Calculated properties

Task: estimate the HSE result for the Mg<sub>Hf</sub>-N<sub>O</sub> associate in baddeleyite-type hafnium oxide (remark: Mg_Hf–N_O(+3) has rearranged away from the named sites).
Answer: defect magnetic moment μ in the q = +3 state 0 μB